Computed values

Within HSE, the (110) surface of Al2CS in I-42d (5.3 Å slab) is found to have an E_surf of 1.6 J m-2.
Within GGA-PBEsol, Ti15In6BiAs2 in Fmmm is found to have a V/N of 17 Å³/atom.
Within mBEEF, a neutral vacancy on the Au sublattice (10-fold site) in MgAu5As in P4/mmm (supercell of 28 atoms) is found to have a density of states within about 0.4 eV of the Fermi energy of 0.363 states/eV per atom.
Within GGA-PBEsol, a neutral vacancy on the Ta sublattice in TaMoIr2 in P4/mmm (supercell of 32 atoms) is found to have a density of states within about 0.4 eV of the Fermi energy of 0.858 states/eV per atom.
CsNa2CuS2 in I4/mmm was studied in HSE, where its computed energy gap equals 3.2 eV.
Within MACE-MPA-0 (machine-learned potential), BaTa2O6 in P-31m is found to have an E_f of -3.2 eV per atom.
Within HSE, the (010) surface of HgZnSSe in Pm (14.1 Å slab) is found to have an ionization energy of 6.1 eV.
Within GGA-PBEsol, Cu substituting for Co (site 1 of 2) in Y5Co2Si in Fmmm (1 in 8) is found to have a density of states within about 0.4 eV of the Fermi energy of 1.015 states/eV per atom.
Within r²SCAN, a vanadium atom occupying a Si lattice site in fluorite-type NiSi2 (3.85% V-doped) is found to have a lattice parameter along the a axis of 5.388 Å, a ⟨d⟩ from the doped site to its 4 NNs of 2.457 Å and a per-atom volume change ΔV/V0 of 0.258 %.
A Pb atom occupying an Al lattice site in Ag3Al in C2/m (1 in every 8 substituted) was studied in GGA-PBEsol, where its substitution energy equals 1.0 eV.
The (111) surface of Y2FeGa6 in Fm-3m (19.8 Å slab) was studied in PBEsol+DMFT, where its largest local d moment surviving at long times in the paramagnet equals 1.375 Bohr magnetons, its highest instantaneous on-site magnetic moment of the d electrons equals 2.081 Bohr magnetons and its quasiparticle mass renormalization equals 2.052.
A Ge atom occupying a Nb lattice site in cubic perovskite BaNbO3 (25% Ge-doped) was studied in r²SCAN, where its density of states within about 0.4 eV of the Fermi energy equals 0.295 states/eV per atom.
Within LDA, a P atom occupying a S lattice site (site 1 of 4) in TiMo3S4Se4 in P3m1 (1 in every 16 substituted) is found to have a density of states within about 0.4 eV of the Fermi energy of 0.211 states/eV per atom.
A neutral Ir interstitial in Ca2IrPd3Ga4 in P-4m2 (vs. pure elements, 30 atoms/cell) was studied in r²SCAN, where its formation enthalpy equals 1.0 eV.
Zr6Sn2O in P4/mnc was studied in r²SCAN, where its lattice parameter along the a axis equals 6.133 Å and its lattice constant c equals 9.603 Å.
A neutral Ge vacancy in Sr2SnGe2 in P4/mbm (30-atom cell) was studied in optB88-vdW, where its density of states within about 0.4 eV of the Fermi energy equals 0.440 states/eV per atom.